DFT results

compound  space group  system  method  remark  result
CdGa2GeAs4  I-42m  -  PBE0-1/3  -  volume per atom 23.8 Å³ per atom
Ga4 In1 P3 Sb2  R3m, rhombohedral  biaxial ε∥ = -1.5%, (0001) plane  PBEsol  -  calculated Eg 0.00 eV
Al4 Mg1 Sr1  P6/mmm, hexagonal  [11-20] axis strained uniaxially by -1%  HSE06  -  calculated Eg 0.00 eV
S5 Te2 Zn7  R3m, rhombohedral  -  PET-MAD-S 1.6 (machine-learned potential)  -  modulus of rigidity (Hill average) 31.29 GPa; VRH Young's modulus 80.83 GPa; second-order elastic constant C11 112.7 GPa; second-order elastic constant C12 42.32 GPa; second-order elastic constant C13 36.99 GPa; second-order elastic constant C33 124.1 GPa
As1 Cu1 V1  P4/nmm, tetragonal  -  r²SCAN  -  formation energy per atom -0.30 eV atom⁻¹
Pt2Cu5Ni  I4/mmm  -  r2SCAN+SOC  doubtful: the average over energy may be far from the value at the Fermi level itself, and can even change the other way  DOS near EF (about ±0.2 eV) 0.704 states/eV per atom
Ti4C5  I4/m  -  MACE-MPA-0 (machine-learned potential)  -  volume per atom 11.1 Å³ per atom
C2 La1 Rh1  Amm2, orthorhombic  -  PBEsol  doubtful: it relaxed to a cell whose proportions differ from the given one's by over 8%  DOS near EF (about ±0.4 eV) 0.226 states/eV per atom; Γ-point frequency of the computational cell's topmost phonon branch 1404 cm-1
Al1 In6 N7  R3m, rhombohedral  -  PBEsol  doubtful: two programs disagree under PBEsol  formation energy per atom -0.14 eV atom⁻¹
Ga1 In1 Sb3 Tl1  Cc, monoclinic  -  HISS  doubtful: the gap is so narrow that the bands may be inverted  orientationally averaged effective hole mass (harmonic average) 0.041 mₑ
Pd1 Pt2 Sc2 Zr1  C2/c, monoclinic  biaxial ε∥ = +1%, (001) plane  SevenNet-0 (machine-learned potential)  -  volume per atom 19.5 Å³ per atom
Ag1 Al1 O2  Pna21, orthorhombic  [001] axis strained uniaxially by +4.5%  PBEsol+D3(BJ)  -  calculated Eg^dir 0.872 eV
Au4 Bi4 Si1 Sn1  Pm, monoclinic  biaxial ε∥ = +1.5%, (001) plane  PBEsol  -  lattice constant a 5.738 angstrom; unit-cell edge length b 4.122 angstrom; c lattice constant 10.70 angstrom; density 11.62 g/cm³; nearest-neighbor distance averaged over all atoms 2.701 angstrom; shortest Si–neighbor distance in the first coordination shell 2.405 angstrom
Bi1 Cl6 Cs1 Cu2  R-3, rhombohedral  [0001] axis strained uniaxially by -2%  r²SCAN  -  mean ε_trans 0.838 %
MgCdHgSe3  Cm  -  PBEsol  -  electron effective mass m* 0.07 mₑ
Mo3 Se4 Te4 W1  P3m1, trigonal  +1.12% shear deformation between [1-100] and [11-20]  SevenNet-l3i5+D3(BJ) (machine-learned potential)  -  lowest optical phonon frequency at Γ (imaginary shown as negative) 10.18 cm-1
Ag1 Ta1 Zr1  Cmme, orthorhombic  -  PET-OMAD-S (machine-learned potential)  -  formation energy per atom 0.01 eV atom⁻¹
Ra2ZrTiO6  Fm-3m  -  r²SCAN  -  Γ-point frequency of the computational cell's topmost phonon branch 734.0 cm-1
As2 S2 Se2 Sr1  P1, triclinic  -  optB88-vdW  -  volume per atom 28.1 Å³ per atom
B1 Sc4 Se3  Cmmm, orthorhombic  -  r²SCAN  -  e-ph coupling constant 0.231; mean free path le of conduction electrons at 300 K 9.579 nm
PbMgC2O6  R-3  -  HSE06  -  volume per atom 11.8 Å³ per atom
As1 Ga3 In1 P3  R3m, rhombohedral  biaxial ε∥ = -1%, (0001) plane  GFN1-xTB (tight binding)  -  E_strain 1.989 meV per atom; average in-plane stress (tensile positive) -1.384 GPa
F6 Ga1 Hg1 Rb1  P312, trigonal  -  HISS+SOC  -  bulk modulus 31 GPa
Al1 Cd1 In1 Sc1  Pmmm, orthorhombic  -  PBEsol  -  bulk modulus 78 GPa